Simulation summary

We ran DFT (PBEsol) on V2Nb3N5 in P-6m2 (remark: doubtful) and found that its ρph(300 K) in the ab plane is 25.30 uOhm cm, its c-axis electron-phonon resistivity at room temperature is 55.53 uOhm cm, its electron-phonon coupling constant λ is 0.105 and its electron mean free path at room temperature is 17.20 nm. When TiNb2B6 in R-3m is calculated with HSE06 hybrid DFT, the calculated energy gap is 0.0 eV.